Calculated properties

r2SCAN meta-GGA gives rhombohedral NpTeO<sub>6</sub> [#148] a heat of formation of -1.94 eV/atom.
r2SCAN meta-GGA gives CaLaCu2 [Amm2] a heat of formation of -0.11 eV/atom.
r2SCAN meta-GGA predicts that monoclinic Gd<sub>2</sub>MgPtO<sub>6</sub> [#14] has a heat of formation of -2.72 eV/atom.
r2SCAN meta-GGA predicts that cubic BaCu<sub>3</sub>Se<sub>3</sub> [#223] has a heat of formation of -0.80 eV/atom.
r2SCAN+rVV10 gives monoclinic C<sub>8</sub>H<sub>4</sub>N<sub>2</sub>S<sub>2</sub> [#14] a heat of formation of 0.08 eV/atom.
r2SCAN meta-GGA predicts that TaVMo2B4 [Amm2] has a heat of formation of -0.71 eV/atom.
r2SCAN+rVV10 gives monoclinic CsCuPo [#12] a heat of formation of -0.57 eV/atom.
r2SCAN meta-GGA predicts that orthorhombic CoNiPt<sub>2</sub> [#65] has a heat of formation of -0.14 eV/atom.